compound	symmetry	case	theory	remark	formation energy E_f [eV]
Al2BAs3	Imm2	neutral As vacancy (next to 1 B), 30-atom cell, from the pure elements	MACE-MPA-0 (machine-learned potential)	-	2.33
Ta3TiV2C6	P3m1	neutral vacancy on the Ti sublattice, relative to the pure elements, supercell of 48 atoms	MACE-MPA-0 (machine-learned potential)	-	5.89
ordered Cd0.25Zn0.75S0.625Se0.375	P3m1	neutral S-on-Se antisite (next to 4 Cd), relative to the pure elements, supercell of 48 atoms	BEEF-vdW	doubtful: it includes the strain energy of another functional's geometry	-0.47
V2PdCu	P4/mmm	neutral vacancy on the Cu sublattice, relative to the pure elements, supercell of 32 atoms	hybrid DFT (HSE06)	doubtful: it includes the strain energy of another functional's geometry	1.92
Mg3Y3RhAgCu	P3	neutral N at an interstitial site, relative to the pure elements, supercell of 27 atoms	optPBE-vdW	doubtful: it includes the strain energy of another functional's geometry	-1.93
Sc3Rh2Al	P4/mmm	neutral vacancy on the Rh sublattice, relative to the pure elements, supercell of 24 atoms	hybrid DFT (HSE06)	doubtful: it includes the strain energy of another functional's geometry	3.04
ordered In0.125Ga0.875Sb	Pmm2	neutral vacancy on the Sb sublattice (site 6 of 6), relative to the pure elements, supercell of 32 atoms	optB88-vdW	doubtful: it includes the strain energy of another functional's geometry	2.17
CsKNaP	P-3m1	neutral K vacancy, 32-atom cell, from the pure elements	SevenNet-l3i5 (machine-learned potential)	-	0.52